{"formula": "A15 vanadium-gallium", "xc": "HSE06 hybrid DFT", "minimum optical phonon frequency ω_min at the Γ point (imaginary modes negative) [1/cm]": -143.4}
{"formula": "ordered Rb0.25K0.5Na0.25Cl", "sg": "P2/m, No. 10", "xc": "DFT-LDA", "hole effective mass (harmonic mean over directions) [m_e]": 1.290}